Computed values

Q: What does DFT (LDA) give for SnNiAg₂S₄ (Fmm2, orthorhombic)?
A: The net spin moment is 0.0 Bohr magnetons per atom.

Q: What does HISS give for Co4Al3Ge (P4/mmm) (-3% biaxial strain in the (001) plane) (remark: doubtful: the cells may be in different spin or electronic states, so their differences needn't come from the stated change)?
A: The net spin moment is 0.2 Bohr magnetons per atom.

Task: estimate the DFT-r2SCAN result for Cu₃TiSc₂ (Cmmm, orthorhombic) (cell parameters taken from Sc₂TiPd₃).
Answer: net spin moment 0.2 Bohr magnetons per atom

Q: What does DFT-PBEsol give for Au₃Rh₂IrFe₆ (C2/m, monoclinic)?
A: The net spin moment is 1.6 Bohr magnetons per atom.

Task: estimate the DFT (LDA) result for Ni₂Pt₂Mn (C2/m, monoclinic) (remark: not the ground state).
Answer: net spin moment 0.9 Bohr magnetons per atom

Task: estimate the DFT-HSE06 result for TbCo2B2 (I4/mmm) (remark: not the ground state).
Answer: net spin moment 1.2 Bohr magnetons per atom

Task: estimate the DFT-PBEsol result for VSe (P6₃/mmc, hexagonal) (uniaxial strain ε = +2% along [0001]) (remark: not the ground state).
Answer: net spin moment 1.0 Bohr magnetons per atom

Q: What does AM05 give for TiMnPt2 (I4/mmm)?
A: The net spin moment is 0.9 Bohr magnetons per atom.